{"compound": "TiN(111) covered by 2/3 ML O + 1/3 ML OH, both on the N sites that continue the bulk lattice", "system": "surface Ti atom (bonded to H and 3 O, and to 2 Cl and Mo of the adsorbate; 0.8 Å above the adsorbate-free surface's top heavy atom) beside intact adsorbed MoCl5, coverage 1.08 per nm²", "method": "r2SCAN ΔSCF on r2SCAN+rVV10 geometries", "remark": "its lab check passed, but had no case like this; an idealized termination; may be in another magnetic state; its calibration, in a metal, may not carry over; a bond of the surface opens; may include a change of magnetic state", "core-level Ti 2p3/2 binding energy (from the Fermi level, calibrated to one measured line) [eV]": 454.89}